| compound | symmetry | case | method | remark | vertical emission energy if radiative (hole capture at charge 0) [eV] |
|---|---|---|---|---|---|
| monoclinic HfO2 | P21/c, No. 14 | P incorporated on the Hf sublattice, spin magnetic moments of 0 and 1 μB in charge states +1 and 0, respectively, metastable in charge state +1 | DFT-r2SCAN | one charge is never the lowest (negative U); the host also self-traps holes; such energies were too low in their lab check | 0.06 |